alpha-tin (Fd$\bar{3}$m, cubic), (111)-oriented surface, H-terminated 3.8 Å slab by revPBE+D3(BJ) => CBM depth below vacuum 4.13 eV
ScAlN$_{2}$ (P4/mmm, tetragonal), (110)-oriented surface, d$_{slab}$ = 10.7 Å by r2SCAN => CBM depth below vacuum 2.01 eV